| formula | symmetry | system | method | remark | result |
|---|---|---|---|---|---|
| Cu2O(100) with 5.6 bridging OH per nm² (a model of copper's native oxide) | - | reaction [C2H5O]* + MoCl5 → Cl* + [C2H5O]MoCl4 at a full inhibitor layer of ethanol (bound by EtOH + OH* → C2H5O* + H2O; 5.6 per nm²), less one molecule per cell,, 1.43 nm² cell | optB88-vdW//r2SCAN+rVV10 | not checked against measurements; other bonds change too | reaction energy from the separated reactants to the separated products -0.72 eV |
| gas-phase dissociative ionization e⁻ + InMe(NCO) → In(NCO)⁺ + CH3 + 2 e⁻ | - | - | ωB97M-V//ωB97X-D3(BJ) | not checked against measurements | thermochemical threshold E_th(0 K) 9.96 eV |
| RuAl (CsCl structure) Σ3 (111)[1-10] STGB containing Cl substituted for Ru | - | 6.49 at/nm² of solute | PBEsol + Landauer transport | the same calculation in r2SCAN missed its lab check on pure metals' clean boundaries; the solute changed the boundary's structure; may not be converged | solute-induced increase in specific grain boundary resistance 1.95 fΩ m²; resistance–area product (RA) 3.45 fΩ m²; mean electron reflectance 82.7 %; area-normalised Landauer conductance, G/A 0.2400 ×10¹⁵ S/m² |
| a free-standing (100) film of 4 cation layers cut from anatase (I41/amd) TiO2 | - | bare | one-shot HSE06 on r2SCAN+rVV10 orbitals and geometries | this method missed its lab check; the k-mesh can miss a band edge | ionisation energy from the bulk band edge (mean of both faces) 7.99 eV |
| elementary step *Zn(C2H5)2F + *MoF5 → *Mo(C2H5)F5 + *Zn(C2H5)F on the Mo(110) surface | - | - | harmonic transition-state theory on RPBE//rev-vdW-DF2 | a bond is so stretched that an adsorbate may be little more than its pieces; the barrier may be far too high, as the path may not begin at the reactant's lowest pose; only an estimate, as no saddle converged; a reactant or product has no intact minimum | log10 of the forward rate constant in s⁻¹ at 200 °C, per site at unit coverages -0.1; log10 of the forward rate constant in s⁻¹ at 300 °C, per site at unit coverages 2.1; log10 of the forward rate constant in s⁻¹ at 400 °C, per site at unit coverages 3.7 |
| am-Ga2O3 | - | O atom (bonded to 3 Ga; 3.71 Å from the defect) at an O vacancy holding two H (charge +2; as one H on metal and a hydroxyl; the missing O was bonded to 4 Ga; nearest metals Ga at 1.8 Å, Ga at 2.1 Å, Ga at 2.2 Å, Ga at 2.4 Å and Ga at 3.3 Å) | HSE06 on r2SCAN geometries | such values missed their lab check; a learned potential made the glass | ¹⁷O QCC (C_Q) 6.26 MHz |
| CF2Br⁻ formation by electron attachment to gas-phase CF2ClBr with loss of a neutral chlorine atom | - | - | r2SCAN-D4//ωB97X-D3(BJ) | not checked against measurements | thermochemical threshold E_th(0 K) 1.17 eV |
| the reaction COH* → OH* + C* on Si/Ti-terminated C54-TiSi2(131) (axes a < b < c) | - | - | harmonic transition-state theory on RPBE//rev-vdW-DF2 | the surface itself rearranges | log10 of the rate constant of the forward reaction in s⁻¹ at 200 °C 9.7; log10 of the rate constant of the forward reaction in s⁻¹ at 300 °C 10.3; log10 of the rate constant of the forward reaction in s⁻¹ at 400 °C 10.7; log10 k_b (s⁻¹ per site, unit coverages) at 300 °C -2.8 |
| atomic B adsorbed on Ru/Si-terminated CsCl-type RuSi(110) | - | - | RPBE//rev-vdW-DF2 | the same calculation in rev-vdW-DF2 missed its lab check | ΔE_form (ref. BH3(g) and H2(g)) 0.17 eV |
| the gas-phase reaction MoOF3 → MoF3 + O | - | - | ωB97M(2)//PBE0-D3(BJ) | not checked against measurements | 298 K enthalpy of reaction 602.0 kJ/mol |
| a-Al2O3 with a surface OH coverage of 7.2 per nm² | - | bis(ethylcyclopentadienyl)ruthenium adsorbed on a full inhibitor layer of acetylacetone (enol) (bound by Hacac + OH* → C5H7O2* + H2O; 3.6 per nm²), 1.11 nm² of surface per supercell | transition-state theory on optB88-vdW//r2SCAN+rVV10 | not checked against measurements; crowded by its periodic images; one patch of a glass that a learned potential made; the slab has a lower form; with estimated vibrations | activation energy for molecular desorption from the Arrhenius equation at 250 °C 0.85 eV; base-10 logarithm of the rate constant for desorption of the intact molecule in s⁻¹ at 150 °C 8.1; base-10 logarithm of the rate constant for desorption of the intact molecule in s⁻¹ at 250 °C 10.1; base-10 logarithm of the rate constant for desorption of the intact molecule in s⁻¹ at 350 °C 11.4 |
| am-InGaZnO4 | - | Zn atom (bonded to 4 O; 3.61 Å from the defect) at an O vacancy holding one H (charge -1; as H on metal; the missing O was bonded to 2 Ga and 1 Zn; nearest metals Ga at 1.6 Å, Zn at 1.6 Å, Ga at 1.9 Å, Zn at 3.6 Å and Ga at 3.8 Å) | HSE06 on r2SCAN geometries | such values missed their lab check; a learned potential made the glass; metals trap two of the electrons, and in HSE06 such forms are almost never as stable as charge +1; includes a lasting rearrangement of the glass | ⁶⁷Zn quadrupolar coupling constant C_Q 17.6 MHz |
| unpassivated a-HfO2 slab without adsorbates | - | reaction MoOCl4 → MoOCl3* + Cl*, 1.19 nm² supercell, gas pressure 10 Pa | transition-state theory on r2SCAN+rVV10 | this method missed its lab check on sticking probabilities; an upper limit; no saddle was found; one patch of a glass that a learned potential made | log10 of the probability of reaction per gas-surface collision at 250 °C 0.0 |
| InCl3 adsorption complex on clean Ru(0001) | - | coverage 0.99 per nm², reacted: split into InCl (on Ru) and 2 × Cl (on Ru), 2 In-Cl bonds opened | vdW-DF2 | the same calculation in r2SCAN+rVV10 missed its lab check; counts from the monomer, though the vapour can be largely dimers | energy of reactive adsorption from the gas phase, negative for exothermic adsorption -3.36 eV |
| gas-phase ion-pair formation e⁻ + MnCpF → MnCp⁺ + F⁻ + e⁻ | - | - | PBE0-D3(BJ)//ωB97X-D3(BJ) | not checked against measurements | thermochemical threshold E_th(0 K) 8.82 eV |
| gas-phase dissociative electron attachment e⁻ + 1,3-C4F6 → CF2CFCFCF⁻ + F | - | parent molecule: hexafluoro-1,3-butadiene | ωB97M-V//ωB97X-D3(BJ) | not checked against measurements | thermochemical threshold E_th(0 K) 2.81 eV |
| 4H-silicon carbide | - | Ni substituting for C (NiC), 2a site, CN = 4 (Si), d_avg = 1.89 Å | HSE | this method missed its lab check | most positive stable charge state 2 e |
| C | Fd-3m | under a constant hydrostatic pressure of 8 GPa, in shear on (111) along [11-2], other stresses relaxed, stress and strain counted from the hydrostatic state | r²SCAN | - | enthalpy change on shearing to 34.1% strain at constant pressure 782.7 meV/atom |
| decomposition of surface-bound BCl2 to surface-bound BCl and chlorine adatom on Co(0001) | - | - | r2SCAN+rVV10//rev-vdW-DF2 | not checked against measurements | reaction energy with each species adsorbed separately -0.95 eV |
| substitutional W at the Ni site 1.6 Å below the Ni/Si-terminated NiSi(010) surface | - | indexed with b < a < c | rev-vdW-DF2 | this method missed its lab check on pure metals | E_sub (W from W(s), Ni to FM Ni(s)) 1.61 eV; segregation energy ΔE_seg referenced to a like site 5.0 Å beneath the surface (negative values favour this site) -0.59 eV |
| TiN(111) with a full O layer on the sites of the next N layer and one third of the O terminated by H, versus amorphous SiO2 (4.1 OH/nm²) | - | initial uptake of MoCl5 after the inhibitor (dimethylamino)trimethylsilane (100 Pa; a full layer wherever it stays), precursor pressure of 10 Pa | transition-state theory on r2SCAN+rVV10 (no better than guessing on published processes) | this method missed its lab check on sticking probabilities; first steps on ideal surfaces, not a film's selectivity; one patch of a glass that a learned potential made; the slab has a lower form; this approach missed its lab check on selectivity; uptake on oxidised TiN is rough | log₁₀ of the uptake selectivity ratio, oxidized TiN over SiO2, at 250 °C 16.2 |
| Ta2O5 in non-crystalline form | - | reaction Ta-O + NH3 → Ta-NH2 + H-O of one molecule with one Ta-O bond, for one 2.04 Å Ta–O bond chosen for its low-energy transition state, attacked Ta coordinated by 6 O, leaving O by 2 Ta, Ta–O–Ta angle 110° | rev-vdW-DF2 on r2SCAN+rVV10 geometries | not checked against measurements; a learned potential made the glass; other bonds change too; the search is unsure in glasses with a metal | initial-state energy (molecule next to the bond) referenced to the free gas and the bare glass -0.44 eV |
| Al3Zr (zirconium trialuminide) | I4/mmm, tetragonal | off-stoichiometric, +0.2 at.% Zr, Strukturbericht D0_23 | r2SCAN + transition-state theory with r2SCAN vibrations | this method missed its lab check on diffusion in compounds; a lower path may exist | activation energy for net-transport (non-tracer) diffusion of Al along the c axis at 300 °C 2.33 eV; log₁₀(D_c / cm² s⁻¹) for net Al transport at 100 °C (non-tracer) -33.7; log₁₀(D_c / cm² s⁻¹) for net Al transport at 300 °C (non-tracer) -22.7; log₁₀(D_c / cm² s⁻¹) for net Al transport at 400 °C (non-tracer) -19.7; pre-exponential factor of the net-transport (non-tracer) diffusion coefficient of Al along the c axis 0.006 cm²/s; activation volume for net-transport (non-tracer) diffusion of Al along the c axis 0.90 atomic volumes |
| a-InGaO (In:Ga = 1:5) | - | O atom (bonded to 3 Ga; 3.40 Å from the defect) at interstitial H (charge -1; as a hydroxyl; nearest metals Ga at 2.6 Å, Ga at 2.6 Å, Ga at 2.7 Å, Ga at 2.8 Å and Ga at 2.8 Å) | LAK on r2SCAN geometries | such values missed their lab check; a learned potential made the glass; metals trap two of the electrons, and in HSE06 such forms are almost never as stable as charge +1; includes a lasting rearrangement of the glass | ¹⁷O QCC (C_Q) 4.19 MHz |